Simulation summary

formula; space group; case; functional; remark; frequency below which phonons contribute 50% of κL [THz]; MFP below which phonons contribute 50% of the lattice thermal conductivity [nm]
alpha-GaN; -; P_{N}, BTE-RTA at 300 K, neutral defect density of 1e20 cm^-3; r2SCAN + T-matrix and Boltzmann transport; this method missed its lab check; 2.5; 670
wurtzite AlN; -; C_{i}, charge state -2, free-carrier scattering neglected, defect concentration 1 × 10²⁰ cm⁻³, T = 300 K, RTA; r2SCAN + T-matrix and Boltzmann transport; "this method missed its lab check on dopants that give free carriers; the defect's scattering is probably a little low"; 3.1; 530
Ge-I; -; Zn_{Ge}, charge state -2, free-carrier scattering neglected, defect concentration 1 × 10²⁰ cm⁻³, T = 300 K, RTA; HSE06 (partly with r2SCAN force constants) + T-matrix and Boltzmann transport; the same calculation in r2SCAN missed its lab check on dopants that give free carriers; 1.3; 620
3C-SiC; -; Al_{C}, relaxation time approximation at 300 K, 1 × 10²⁰ defects per cm³ in the +3 charge state, 2 unpaired spins each, aluminum displaced to an interstitial-like position next to its vacated site, excluding scattering by free carriers; HSE06 (partly with r2SCAN force constants) + T-matrix and Boltzmann transport; "the same calculation in r2SCAN missed its lab check on dopants that give free carriers; the defect's scattering is probably a little low; leaves out scattering by the defect's spin or reorientation; may not be converged in the phonon mesh; from a small supercell, whose images affect the defect strongly"; 1.9; 3500
wurtzite BeO; P6_3mc, #186; Zn_{Be}, charge state -2, free-carrier scattering neglected, defect concentration 1 × 10²⁰ cm⁻³, T = 300 K, RTA; PBEsol (partly with r2SCAN force constants) + T-matrix and Boltzmann transport; "the same calculation in r2SCAN missed its lab check on dopants that give free carriers; the defect's scattering is probably a little low"; 8.5; 28
ZnInGaO4; R3m; As on In's site, ordered model, neutral, 1e20 defects/cm³, 300 K, relaxation-time approximation; HSE06 (partly with r2SCAN force constants) + T-matrix and Boltzmann transport; "the same calculation in r2SCAN missed its lab check; the real, disordered material conducts heat much less well"; 1.5; 230
ZB InAs; -; Si_{i}, charge state +2, free-carrier scattering neglected, defect concentration 1 × 10²⁰ cm⁻³, T = 300 K, RTA; PBEsol (partly with r2SCAN force constants) + T-matrix and Boltzmann transport; "the same calculation in r2SCAN missed its lab check on dopants that give free carriers; the defect's scattering is probably a little low; the host's gap nearly or wholly closes in this functional"; 0.85; 430
cubic GaP; -; W_{Ga}, defect charge +1, spin moment 2 μB, concentration 1·10²⁰ cm⁻³, RTA solution at T = 300 K, neglecting scattering by free electrons and holes; HSE06 (partly with r2SCAN force constants) + T-matrix and Boltzmann transport; "the same calculation in r2SCAN missed its lab check on dopants that give free carriers; the defect's scattering is probably a little low; leaves out scattering by the defect's spin or reorientation; from a small supercell, whose images affect the defect strongly"; 1.4; 520